Formula  Symmetry  Functional  ρ × λ (worst axis) [×10⁻¹⁶ Ω m²]
CaYNi2Al4  Amm2  r2SCAN  19.4